Relaxed structures from a DFT study of Mn on In's site at the P core of the Lomer edge dislocation in InP (F-43m)

They can include metastable forms and reference structures, such as a clean host or a free molecule. Learned potentials proposed many of the starting structures, and made any amorphous part.

The defect in the dipole's cell (In279MnP280, charge +2, net moment 2 μB), relaxed in r2SCAN:
560
Lattice="20.6708 -20.9767 -2.0937 20.6722 20.9767 2.0832 0 0 16.707" pbc="T T T"
In 20.699 -18.759 -0.004
P 22.856 -17.253 -0.005
P 18.721 -17.212 -0.004
In 21.252 -12.774 -0.007
In 25.392 -12.801 -0.007
In 17.199 -12.663 -0.006
In 13.102 -12.488 -0.022
P 23.338 -11.264 -0.007
P 27.547 -11.343 -0.008
P 19.266 -11.205 -0.007
P 11.019 -11.096 -0.001
P 15.207 -11.133 -0.015
In 8.933 -6.946 0
In 13.107 -6.947 -0.003
In 17.188 -6.836 -0.005
In 21.202 -6.741 -0.006
In 25.358 -6.731 -0.008
In 29.582 -6.647 -0.007
In 33.803 -6.648 -0.008
P 11.02 -5.584 -0.002
P 6.941 -5.427 0
P 15.1 -5.429 -0.004
P 19.118 -5.227 -0.005
P 23.233 -5.221 -0.006
P 27.414 -5.171 -0.009
P 35.974 -5.175 -0.008
P 31.694 -5.06 -0.008
In 9.619 -1.267 -0.002
In 12.425 -1.267 -0.004
In 1.563 -0.755 -0.001
In 5.723 -0.824 -0.002
In 16.324 -0.826 -0.005
In 20.484 -0.757 -0.007
In 24.704 -0.722 -0.013
In 34.414 -0.656 -0.005
In 38.693 -0.73 -0.012
In 29.011 -0.623 0
P 20.231 -20.204 2.084
In 23.12 -15.777 2.083
In 18.999 -15.747 2.084
P 25.28 -14.311 2.082
P 21.104 -14.247 2.083
P 17.111 -14.089 2.085
In 19.291 -9.758 2.082
In 23.361 -9.759 2.081
In 27.545 -9.79 2.081
In 11.022 -9.703 2.089
In 15.214 -9.73 2.075
P 8.914 -8.342 2.087
P 13.128 -8.342 2.085
P 17.253 -8.263 2.079
P 25.445 -8.252 2.08
P 21.305 -8.22 2.082
P 29.618 -8.203 2.081
In 11.022 -4.199 2.086
In 7.033 -4.013 2.088
In 15.011 -4.015 2.083
In 18.902 -3.764 2.084
In 23.021 -3.732 2.08
In 27.266 -3.656 2.078
In 36.125 -3.664 2.081
In 31.694 -3.513 2.082
P 9.1 -2.612 2.086
P 12.944 -2.613 2.084
P 5.257 -2.258 2.087
P 16.788 -2.261 2.084
P 20.877 -2.214 2.082
P 25.049 -2.199 2.077
P 38.34 -2.203 2.077
P 29.371 -2.114 2.08
P 34.023 -2.123 2.083
In 8.525 2.03 2.087
In 13.519 2.028 2.085
In 4.213 2.198 2.088
In 17.831 2.196 2.086
In 22.015 2.217 2.087
In 37.276 2.246 2.081
In 26.111 2.252 2.084
In 29.909 2.733 2.06
In 33.459 2.751 2.078
P 11.022 3.232 2.086
P 6.471 3.613 2.087
P 15.573 3.611 2.085
P 19.857 3.722 2.084
P 23.989 3.765 2.085
P 27.815 4.073 2.076
P 35.567 4.064 2.081
P 31.678 4.461 2.08
In 8.942 8.026 2.086
In 13.101 8.025 2.085
In 17.321 8.173 2.083
In 21.46 8.201 2.082
In 25.507 8.32 2.084
In 29.58 8.534 2.095
P 11.022 9.615 2.085
P 15.166 9.632 2.084
P 19.374 9.711 2.083
P 23.439 9.777 2.082
P 27.476 9.877 2.086
In 25.52 14.15 2.084
In 17.359 14.243 2.085
In 21.512 14.238 2.084
P 19.481 15.757 2.084
P 23.592 15.758 2.083
In 20.702 -18.759 4.172
P 22.859 -17.253 4.171
P 18.725 -17.211 4.172
In 21.258 -12.771 4.172
In 25.395 -12.8 4.171
In 17.207 -12.659 4.173
In 13.125 -12.463 4.174
P 23.343 -11.261 4.171
P 27.549 -11.341 4.17
P 19.274 -11.201 4.172
P 11.018 -11.104 4.175
P 15.227 -11.115 4.173
In 8.935 -6.947 4.175
In 13.11 -6.948 4.173
In 17.184 -6.845 4.171
In 21.2 -6.741 4.17
In 25.355 -6.732 4.169
In 33.805 -6.65 4.169
In 29.58 -6.648 4.17
P 11.022 -5.585 4.174
P 6.941 -5.428 4.176
P 15.102 -5.429 4.172
P 19.113 -5.232 4.171
P 23.231 -5.221 4.169
P 27.412 -5.171 4.167
P 35.974 -5.176 4.169
P 31.693 -5.063 4.17
In 9.616 -1.271 4.175
In 12.427 -1.273 4.173
In 1.567 -0.758 4.176
In 5.725 -0.825 4.176
In 16.318 -0.829 4.173
In 20.474 -0.763 4.172
In 24.689 -0.734 4.17
In 28.972 -0.651 4.17
In 34.414 -0.65 4.169
In 38.699 -0.734 4.167
P 7.968 0.619 4.175
P 14.076 0.618 4.174
P 18.284 0.749 4.173
P 3.758 0.752 4.176
P 22.481 0.769 4.173
P 26.701 0.828 4.172
P 36.685 0.826 4.169
P 30.57 1.376 4.168
P 32.804 1.373 4.168
In 11.021 4.835 4.174
In 6.658 5.113 4.175
In 15.383 5.112 4.173
In 19.592 5.198 4.173
In 23.711 5.23 4.172
In 27.694 5.499 4.167
In 35.684 5.498 4.169
In 31.685 5.813 4.167
P 8.918 6.457 4.175
P 13.124 6.456 4.174
P 17.432 6.664 4.173
P 21.607 6.729 4.172
P 25.596 6.891 4.171
P 29.585 7.132 4.172
P 33.789 7.125 4.167
In 11.021 11.179 4.174
In 15.168 11.185 4.173
In 19.352 11.215 4.172
In 23.418 11.223 4.171
In 27.483 11.271 4.174
P 17.268 12.722 4.173
P 25.445 12.732 4.172
P 13.096 12.773 4.173
P 21.404 12.76 4.171
In 19.698 17.243 4.172
In 23.812 17.22 4.171
P 21.836 18.767 4.171
P 20.231 -20.204 6.26
In 23.12 -15.777 6.26
In 18.999 -15.747 6.261
P 25.28 -14.311 6.259
P 21.104 -14.247 6.26
P 17.111 -14.089 6.261
In 19.291 -9.756 6.262
In 23.36 -9.758 6.26
In 27.544 -9.79 6.259
In 11.022 -9.702 6.26
In 15.215 -9.729 6.271
P 8.914 -8.341 6.263
P 13.128 -8.341 6.262
P 17.253 -8.262 6.265
P 25.445 -8.251 6.259
P 21.306 -8.218 6.261
P 29.617 -8.203 6.258
In 11.021 -4.2 6.262
In 7.033 -4.014 6.264
In 15.009 -4.017 6.261
In 18.898 -3.767 6.259
In 23.015 -3.737 6.259
In 27.26 -3.663 6.258
In 36.124 -3.663 6.257
In 31.692 -3.513 6.258
P 9.1 -2.613 6.263
P 12.943 -2.614 6.262
P 5.257 -2.259 6.264
P 16.785 -2.262 6.261
P 20.873 -2.218 6.26
P 25.043 -2.205 6.259
P 38.342 -2.205 6.256
P 29.363 -2.12 6.258
P 34.022 -2.119 6.257
In 8.526 2.029 6.264
In 13.517 2.028 6.262
In 4.215 2.198 6.265
In 17.827 2.196 6.261
In 22.01 2.215 6.26
In 26.103 2.248 6.26
In 37.28 2.248 6.256
In 29.91 2.753 6.258
In 33.463 2.751 6.257
P 11.021 3.232 6.263
P 6.472 3.613 6.264
P 15.57 3.611 6.262
P 19.852 3.722 6.261
P 23.984 3.765 6.26
P 27.806 4.071 6.259
P 35.57 4.066 6.257
P 31.687 4.465 6.257
In 8.942 8.027 6.263
In 13.099 8.026 6.263
In 17.317 8.176 6.262
In 21.454 8.205 6.261
In 25.501 8.321 6.259
In 29.579 8.52 6.258
P 11.021 9.616 6.263
P 15.164 9.634 6.262
P 19.369 9.714 6.261
P 23.435 9.779 6.26
P 27.478 9.87 6.259
In 17.36 14.241 6.262
In 21.512 14.237 6.26
In 25.519 14.151 6.26
P 19.481 15.756 6.26
P 23.591 15.759 6.259
In 20.699 -18.759 8.348
P 22.856 -17.254 8.348
P 18.721 -17.212 8.348
In 21.252 -12.774 8.35
In 25.392 -12.801 8.348
P 23.338 -11.263 8.348
P 27.547 -11.342 8.348
In 17.188 -6.836 8.35
In 21.201 -6.74 8.35
In 25.356 -6.731 8.349
In 29.58 -6.648 8.347
In 33.804 -6.65 8.346
P 27.412 -5.171 8.35
P 35.974 -5.176 8.345
P 31.693 -5.063 8.346
In 20.474 -0.763 8.349
In 24.688 -0.734 8.349
In 28.972 -0.652 8.346
In 34.414 -0.651 8.345
In 38.699 -0.734 8.344
P 18.285 0.749 8.349
P 22.481 0.769 8.348
P 26.701 0.828 8.348
P 36.684 0.826 8.343
P 30.571 1.376 8.348
P 32.804 1.373 8.346
In 19.592 5.198 8.349
In 23.711 5.23 8.348
In 35.684 5.498 8.345
In 31.684 5.813 8.348
P 21.607 6.729 8.349
P 25.596 6.891 8.347
P 29.585 7.132 8.345
P 33.789 7.125 8.348
In 23.418 11.224 8.349
In 27.483 11.271 8.344
P 25.445 12.733 8.347
P 21.404 12.76 8.35
In 19.699 17.241 8.349
In 23.812 17.219 8.348
P 21.837 18.766 8.348
In 17.199 -12.662 8.352
In 13.102 -12.488 8.37
P 19.266 -11.204 8.351
P 11.019 -11.096 8.35
P 15.207 -11.133 8.361
In 8.933 -6.946 8.35
In 13.106 -6.947 8.351
P 11.02 -5.584 8.351
P 6.94 -5.426 8.352
P 15.1 -5.429 8.351
P 19.117 -5.226 8.351
P 23.232 -5.22 8.351
In 9.617 -1.27 8.352
In 12.425 -1.27 8.351
In 1.567 -0.758 8.354
In 5.725 -0.826 8.353
In 16.318 -0.828 8.35
P 7.967 0.619 8.352
P 14.077 0.618 8.35
P 3.758 0.752 8.353
In 11.021 4.835 8.352
In 6.658 5.113 8.352
In 15.383 5.112 8.351
In 27.694 5.499 8.351
P 8.918 6.457 8.352
P 13.124 6.456 8.351
P 17.432 6.664 8.35
In 11.021 11.179 8.352
In 15.169 11.184 8.351
In 19.353 11.215 8.351
P 17.269 12.722 8.351
P 13.096 12.772 8.351
P 20.224 -20.204 10.436
In 18.983 -15.75 10.439
In 23.111 -15.779 10.438
P 21.091 -14.251 10.438
P 25.274 -14.314 10.436
P 17.092 -14.094 10.44
In 19.29 -9.757 10.438
In 23.36 -9.759 10.437
In 27.545 -9.79 10.436
In 11.017 -9.699 10.438
In 15.217 -9.719 10.439
P 8.911 -8.338 10.44
P 13.125 -8.34 10.439
P 17.256 -8.257 10.438
P 25.445 -8.252 10.437
P 21.305 -8.219 10.438
P 29.618 -8.203 10.435
In 11.02 -4.198 10.44
In 7.032 -4.013 10.441
In 15.01 -4.014 10.439
In 18.902 -3.761 10.439
In 23.021 -3.732 10.44
In 27.267 -3.656 10.439
In 36.125 -3.664 10.433
In 31.694 -3.512 10.433
P 9.099 -2.612 10.44
P 12.942 -2.613 10.44
P 5.257 -2.258 10.441
P 16.787 -2.26 10.44
P 20.878 -2.213 10.44
P 25.05 -2.199 10.442
P 38.34 -2.202 10.434
P 29.372 -2.114 10.436
P 34.023 -2.122 10.431
In 8.525 2.029 10.441
In 13.519 2.028 10.439
In 4.213 2.198 10.441
In 17.831 2.196 10.437
In 22.015 2.216 10.434
In 37.276 2.246 10.431
In 26.111 2.253 10.435
In 33.459 2.752 10.436
P 11.022 3.232 10.44
P 6.47 3.613 10.441
P 15.573 3.611 10.439
P 19.857 3.721 10.437
P 23.99 3.765 10.436
P 27.816 4.073 10.441
P 35.567 4.064 10.432
P 31.678 4.461 10.435
In 8.942 8.026 10.441
In 13.101 8.025 10.441
In 17.322 8.173 10.44
In 21.46 8.201 10.44
In 25.507 8.32 10.435
In 29.579 8.535 10.421
P 11.022 9.614 10.441
P 15.167 9.632 10.44
P 19.374 9.711 10.44
P 23.439 9.777 10.438
P 27.475 9.877 10.432
In 25.52 14.15 10.436
In 17.36 14.242 10.439
In 21.512 14.239 10.438
P 19.481 15.757 10.438
P 23.592 15.759 10.437
In 29.911 2.733 10.457
In 20.662 -18.755 12.525
P 22.834 -17.256 12.525
P 18.671 -17.213 12.525
In 21.252 -12.774 12.525
In 25.392 -12.801 12.524
In 17.2 -12.662 12.526
In 13.113 -12.464 12.527
P 23.338 -11.264 12.524
P 27.547 -11.343 12.524
P 19.267 -11.204 12.526
P 11.016 -11.094 12.528
P 15.218 -11.12 12.527
In 8.932 -6.945 12.529
In 13.106 -6.946 12.528
In 17.187 -6.836 12.526
In 21.201 -6.74 12.525
In 25.357 -6.73 12.525
In 29.582 -6.646 12.523
In 33.803 -6.648 12.522
P 11.02 -5.583 12.528
P 6.94 -5.426 12.53
P 15.1 -5.428 12.527
P 19.117 -5.226 12.526
P 23.232 -5.221 12.526
P 27.414 -5.171 12.526
P 35.974 -5.175 12.522
P 31.693 -5.06 12.524
In 9.617 -1.269 12.529
In 12.426 -1.269 12.528
In 1.563 -0.755 12.532
In 5.723 -0.824 12.53
In 16.324 -0.826 12.528
In 20.485 -0.756 12.529
In 24.704 -0.722 12.532
In 34.413 -0.655 12.519
In 38.693 -0.73 12.524
In 29.01 -0.623 12.517
P 7.966 0.619 12.529
P 14.081 0.617 12.527
P 18.293 0.75 12.525
P 3.755 0.752 12.529
P 22.497 0.771 12.521
P 26.725 0.829 12.518
P 36.674 0.826 12.518
P 32.791 1.353 12.507
In 11.023 4.834 12.53
In 6.655 5.113 12.53
In 15.391 5.11 12.529
In 19.606 5.193 12.53
In 23.732 5.225 12.528
In 27.704 5.503 12.533
In 35.667 5.489 12.524
In 31.629 5.78 12.542
P 8.917 6.455 12.529
P 13.129 6.454 12.529
P 17.443 6.66 12.528
P 21.622 6.723 12.529
P 25.606 6.894 12.527
P 33.746 7.088 12.546
P 29.574 7.159 12.514
In 11.021 11.179 12.528
In 15.169 11.185 12.528
In 19.353 11.216 12.527
In 23.418 11.225 12.524
In 27.483 11.271 12.522
P 17.268 12.723 12.527
P 25.446 12.733 12.524
P 13.096 12.773 12.528
P 21.403 12.761 12.526
In 19.698 17.243 12.527
In 23.812 17.22 12.526
P 21.836 18.767 12.526
P 30.569 1.427 12.581
P 20.224 -20.203 14.615
In 18.983 -15.75 14.612
In 23.111 -15.779 14.611
P 21.092 -14.251 14.612
P 25.274 -14.314 14.612
P 17.092 -14.094 14.612
In 19.29 -9.757 14.614
In 23.36 -9.76 14.612
In 27.545 -9.79 14.612
In 11.017 -9.699 14.618
In 15.218 -9.72 14.615
P 8.911 -8.338 14.618
P 13.125 -8.34 14.616
P 17.256 -8.257 14.614
P 25.445 -8.253 14.612
P 21.305 -8.22 14.613
P 29.618 -8.202 14.611
In 11.02 -4.198 14.617
In 7.033 -4.013 14.619
In 15.01 -4.014 14.615
In 18.903 -3.762 14.614
In 23.022 -3.733 14.613
In 27.275 -3.651 14.612
In 36.122 -3.663 14.61
In 31.686 -3.506 14.611
P 9.099 -2.612 14.618
P 12.943 -2.613 14.617
P 5.256 -2.259 14.618
P 16.788 -2.261 14.615
P 20.879 -2.215 14.614
P 25.051 -2.203 14.613
P 38.339 -2.204 14.609
P 29.372 -2.104 14.612
P 34.021 -2.12 14.61
In 8.522 2.03 14.617
In 13.534 2.029 14.616
In 4.198 2.2 14.618
In 17.868 2.199 14.615
In 22.1 2.221 14.614
In 26.284 2.281 14.613
In 37.202 2.263 14.609
Mn 29.899 2.637 14.613
In 33.342 2.721 14.611
P 11.026 3.231 14.617
P 6.463 3.611 14.617
P 15.596 3.608 14.616
P 19.912 3.716 14.615
P 24.108 3.766 14.614
P 28.075 4.097 14.612
P 35.453 4.065 14.61
P 31.428 4.36 14.611
In 8.942 8.026 14.617
In 13.102 8.025 14.616
In 17.322 8.173 14.615
In 21.459 8.203 14.614
In 25.503 8.325 14.613
In 29.577 8.533 14.612
P 11.022 9.614 14.617
P 15.167 9.632 14.616
P 19.373 9.712 14.615
P 23.436 9.781 14.614
P 27.475 9.879 14.612
In 25.52 14.149 14.614
In 17.359 14.243 14.615
In 21.512 14.238 14.614
P 19.481 15.757 14.615
P 23.592 15.758 14.614
P 30.569 1.427 16.643
P 7.965 0.62 16.706
P 14.082 0.618 16.705
P 18.293 0.75 16.705
P 3.755 0.752 16.707
P 22.496 0.771 16.707
P 26.724 0.829 16.709
P 36.675 0.826 16.701
P 32.791 1.353 16.714
In 11.023 4.834 16.703
In 6.655 5.113 16.705
In 15.391 5.11 16.702
In 19.606 5.194 16.699
In 23.732 5.225 16.699
In 27.704 5.503 16.691
In 35.667 5.489 16.696
In 31.63 5.779 16.68
P 8.917 6.455 16.705
P 13.129 6.454 16.704
P 17.443 6.66 16.702
P 21.622 6.723 16.699
P 25.607 6.894 16.699
P 33.746 7.088 16.675
P 29.575 7.159 16.709
In 11.021 11.179 16.704
In 15.169 11.185 16.704
In 19.353 11.216 16.703
In 23.418 11.225 16.703
In 27.483 11.271 16.703
P 17.268 12.723 16.703
P 25.446 12.733 16.703
P 13.096 12.774 16.704
P 21.403 12.761 16.703
In 19.697 17.242 16.703
In 23.812 17.219 16.702
P 21.836 18.766 16.702
